Q: What does DFT-PBEsol give for Li2PbHfSe4 (Pmm2) (at 2 GPa)?
A: The unit cell dimension a is 3.842 Å, the b is 5.394 Å, the cell parameter along the c axis is 8.373 Å, the D_calc is 6.848 g cm⁻³, the mean nearest-neighbour (NN) spacing is 2.676 Å and the min. Se–1NN distance is 2.618 Å.

Q: What does PBE+D3(BJ) give for monoclinic ordered MoSSe0.25Te0.75 (No. 8) (+0.8% biaxial strain in the (100) plane)?
A: The unit cell dimension a is 26.37 Å, the b is 3.315 Å, the cell parameter along the c axis is 5.725 Å, the D_calc is 6.615 g cm⁻³, the mean nearest-neighbour (NN) spacing is 2.496 Å and the min. Te–1NN distance is 2.690 Å.